{"compound": "Hg2Zn6S5Se3", "space_group": "R3m", "method": "LDA", "computed gap between the highest occupied and lowest unoccupied levels [eV]": 0.000}
{"compound": "Pd7Au3", "space_group": "C2/m", "system": "(110) surface, 7.6 Å film", "method": "EAM (force field)", "surface energy σ [J/m^2]": 1.6}
{"compound": "VPt3S2Se6", "space_group": "Pm", "system": "sheet, 2 layers", "method": "rVV10", "mean nearest-neighbour distance [angstrom]": 2.473, "z_max − z_min of the atomic positions [angstrom]": 8.857, "mean interlayer distance [angstrom]": 5.560}
{"compound": "Sc₂Ni₅Cu₅", "space_group": "Pmmm, #47", "system": "hafnium atom occupying a scandium lattice site (Hf_Sc) (next to 10 Cu and 8 Ni), 1 out of 4", "method": "r2SCAN", "average DOS within approximately ±0.4 eV of the Fermi level [states/eV per atom]": 0.697}
{"compound": "LaPd₂GeSb", "space_group": "P4/nmm, #129", "system": "(110)-oriented surface, thickness t = 4.5 Å", "method": "r2SCAN", "mean nearest-neighbour distance [angstrom]": 2.666, "film thickness measured between the outermost atomic centers [angstrom]": 2.992, "min. internuclear distance [angstrom]": 2.526}
{"compound": "DyNi₂Si₂", "space_group": "I4/mmm, #139", "system": "(100)-oriented surface, thickness t = 5.9 Å", "method": "PBEsol", "magnetization M [μB/atom]": 1.0}
{"compound": "LaMn6Sn4Ge2", "space_group": "P6/mmm", "system": "(10-11) surface, 12.2 Å film", "method": "LDA", "work function Φ [eV]": 4.5}
{"compound": "Pd₈In₂Bi", "space_group": "P4/mmm, #123", "system": "neutral interstitial indium (Inᵢ), 33-atom cell, μi = μi(pure element)", "method": "PBEsol", "ΔEf [eV]": 0.0}
{"compound": "orthorhombic YPdAl", "system": "(001)-oriented surface, thickness t = 7.7 Å", "method": "r2SCAN+D3(BJ)-ATM", "average DOS within approximately ±0.2 eV of the Fermi level [states/eV per atom]": 0.739}
{"compound": "Mg2Zn6S7Se", "space_group": "Pm", "system": "As substituting for S (site 1 of 7), 1 in 14", "method": "DSH", "computed gap between the highest occupied and lowest unoccupied levels [eV]": 0.000}
{"compound": "BaSr₂In₃", "space_group": "P4/mmm, #123", "method": "HSE06", "computed bandgap [eV]": 0.0}
{"compound": "In₅Ga₂P₅As₂", "space_group": "Imm2, #44", "system": "antimony atom occupying an arsenic lattice site (Sb_As) (next to 4 In), 1 out of 4", "method": "r2SCAN", "length of lattice vector a [angstrom]": 4.136, "cell parameter along the b axis [angstrom]": 4.142, "cell parameter along the c axis [angstrom]": 41.27, "average distance from the dopant site to its 4 nearest neighbors [angstrom]": 2.742, "change in average atomic volume [%]": 1.640}